DFT-HSE06 gives N on O's site near the interface of amorphous HfO2 on amorphous In3GaZn2O8 (2.6 Å into the amorphous In3GaZn2O8 from interface 1) (remark: one site in one model; shallow levels aren't counted; includes a wider rearrangement of the stack; a more oxidized form may be more stable; its depth differs with its charge) a stable charge state at the VBM of amorphous In3GaZn2O8 of 5 e and an equilibrium charge state at E_F = E_C in a-In3GaZn2O8 of -1 e.